Simulation summary

crystal; case; theory; remark; result
an adlayer of CHC on Pt(111); 1.29 nm² cell; RPBE//rev-vdW-DF2; "the surface itself rearranges; at best metastable in rev-vdW-DF2; may be far too high, as forms that rebuild the surface were set aside"; "E_form per adsorbate (mean, 7.0 nm⁻², reference states CH4(g), H2(g)) 4.12 eV; E_form per adsorbate (mean, 7.8 nm⁻², reference states CH4(g), H2(g)) 4.43 eV"
an adlayer of BH on Ru(10-15); 1.35 nm² cell; optB88-vdW//rev-vdW-DF2; lies above a mixture of thinner and denser layers in rev-vdW-DF2; E_form per adsorbate (mean, 8.9 nm⁻², reference states BH3(g), H2(g)) -1.81 eV
an adlayer of C2H5 on Al-terminated Al3Ta(110); 1.4 nm² cell; RPBE//rev-vdW-DF2; not checked against measurements; "E_form per adsorbate (mean, 6.5 nm⁻², reference states CH4(g), H2(g)) 2.02 eV; E_form per adsorbate (mean, 7.2 nm⁻², reference states CH4(g), H2(g)) 2.26 eV"
an adlayer of atomic O on Si/Ti-terminated C54-TiSi2(131) (axes a < b < c); 1.11 nm² cell; rev-vdW-DF2; not checked against measurements; "mean reaction energy per adsorbate for forming the adlayer from O2(g), at 0.9 nm⁻² -4.33 eV; mean reaction energy per adsorbate for forming the adlayer from O2(g), at 2.7 nm⁻² -4.28 eV; mean reaction energy per adsorbate for forming the adlayer from O2(g), at 5.4 nm⁻² -4.08 eV"
an adlayer of Al(CH3) on Al-terminated θ-CuAl2(001); 1.46 nm² cell; optB88-vdW//rev-vdW-DF2; "not checked against measurements; at best metastable in rev-vdW-DF2"; E_f per adsorbate at 10.9 nm⁻² (average, referenced to Al(s), CH4(g) and H2(g)) 0.53 eV
an adlayer of atomic Cl on Al/Ru-terminated RuAl(110); 1.01 nm² cell; optB88-vdW//rev-vdW-DF2; "not checked against measurements; at best metastable in rev-vdW-DF2; a forced packing, past saturation; lies above a mixture of thinner and denser layers in rev-vdW-DF2"; mean reaction energy per adsorbate for forming the adlayer from Cl2(g), at 12.8 nm⁻² -1.40 eV
bromine adatom layer on (110)-oriented tetragonal-phase MoSi2 with Mo/Si surface termination; A = 1.25 nm²; optB88-vdW//rev-vdW-DF2; not checked against measurements; "mean reaction energy per adsorbate for forming the adlayer from Br2(g), at 0.8 nm⁻² -2.10 eV; mean reaction energy per adsorbate for forming the adlayer from Br2(g), at 3.2 nm⁻² -2.02 eV; mean reaction energy per adsorbate for forming the adlayer from Br2(g), at 5.6 nm⁻² -1.98 eV; mean reaction energy per adsorbate for forming the adlayer from Br2(g), at 6.4 nm⁻² -1.85 eV; mean reaction energy per adsorbate for forming the adlayer from Br2(g), at 7.2 nm⁻² -1.74 eV"
an adlayer of MeCp on Rh(211); 1.78 nm² cell; RPBE//rev-vdW-DF2; not checked against measurements; "E_form per adsorbate (mean, 0.6 nm⁻², reference states CH4(g), H2(g)) 5.98 eV; E_form per adsorbate (mean, 1.1 nm⁻², reference states CH4(g), H2(g)) 6.01 eV; E_form per adsorbate (mean, 1.7 nm⁻², reference states CH4(g), H2(g)) 6.23 eV; E_form per adsorbate (mean, 2.2 nm⁻², reference states CH4(g), H2(g)) 6.36 eV; E_form per adsorbate (mean, 2.8 nm⁻², reference states CH4(g), H2(g)) 6.88 eV; E_form per adsorbate (mean, 3.4 nm⁻², reference states CH4(g), H2(g)) 7.43 eV"
Cp-covered Si-terminated TaSi2(10-12); A = 2.04 nm²; RPBE//rev-vdW-DF2; "not checked against measurements; a forced packing, past saturation"; E_form per adsorbate (mean, 5.9 nm⁻², reference states CH4(g), H2(g)) 8.16 eV
CN-covered Mo(111); A = 1.2 nm²; optB88-vdW//rev-vdW-DF2; "the surface itself rearranges; a forced packing, past saturation"; "average formation energy per adsorbate at a coverage of 15.8 nm⁻², relative to gas-phase CH4, NH3 and H2 1.93 eV; average formation energy per adsorbate at a coverage of 17.5 nm⁻², relative to gas-phase CH4, NH3 and H2 2.20 eV"
overlayer of SiF on Si-terminated Mo5Si3(110); A = 1.01 nm²; r2SCAN+rVV10//rev-vdW-DF2; "not checked against measurements; at best metastable in rev-vdW-DF2"; "average formation energy per adsorbate at a coverage of 10.9 nm⁻², relative to gas-phase HF, SiH4 and H2 -1.35 eV; average formation energy per adsorbate at a coverage of 12.9 nm⁻², relative to gas-phase HF, SiH4 and H2 -1.16 eV"
surface-bound NH2 on the mixed Co/Si-terminated (110) plane of CoSi2; A = 1.21 nm²; RPBE//rev-vdW-DF2; "not checked against measurements; the surface itself rearranges; at best metastable in rev-vdW-DF2"; E_form per adsorbate (mean, 14.0 nm⁻², reference states NH3(g), H2(g)) 0.39 eV
Pt-adsorbed PtSi(011) (Si termination, axis order b < a < c); A = 1.58 nm²; RPBE//rev-vdW-DF2; "not checked against measurements; the surface itself rearranges; at best metastable in rev-vdW-DF2; lies above a mixture of thinner and denser layers in rev-vdW-DF2; may be far too high, as forms that rebuild the surface were set aside"; "average formation energy per adsorbate at a coverage of 13.3 nm⁻², relative to bulk Pt -0.06 eV; average formation energy per adsorbate at a coverage of 15.2 nm⁻², relative to bulk Pt -0.07 eV; average formation energy per adsorbate at a coverage of 15.8 nm⁻², relative to bulk Pt -0.06 eV"
an adlayer of CN on Si-terminated MnP-type RhSi(011) (axes b < a < c); 1.58 nm² cell; r2SCAN+rVV10//rev-vdW-DF2; "not checked against measurements; the surface itself rearranges; at best metastable in rev-vdW-DF2; may be far too high, as forms that rebuild the surface were set aside"; average formation energy per adsorbate at a coverage of 12.6 nm⁻², relative to gas-phase CH4, NH3 and H2 3.65 eV
an adlayer of EtCp on Ni/Si-terminated NiSi(010) (axes b < a < c); 1.73 nm² cell; RPBE//rev-vdW-DF2; not checked against measurements; "E_form per adsorbate (mean, 0.6 nm⁻², reference states CH4(g), H2(g)) 7.22 eV; E_form per adsorbate (mean, 1.2 nm⁻², reference states CH4(g), H2(g)) 7.58 eV; E_form per adsorbate (mean, 1.7 nm⁻², reference states CH4(g), H2(g)) 7.77 eV; E_form per adsorbate (mean, 2.3 nm⁻², reference states CH4(g), H2(g)) 8.01 eV; E_form per adsorbate (mean, 2.9 nm⁻², reference states CH4(g), H2(g)) 8.28 eV; E_form per adsorbate (mean, 3.5 nm⁻², reference states CH4(g), H2(g)) 8.50 eV"
adlayer of hfac on Ir(111); 1.61 nm² cell, hfac: hexafluoroacetylacetonate; rev-vdW-DF2; "not checked against measurements; a forced packing, past saturation"; adlayer formation energy per adsorbate at 3.7 nm⁻², from H2O(g), CH4(g), HF(g) and H2(g) 9.80 eV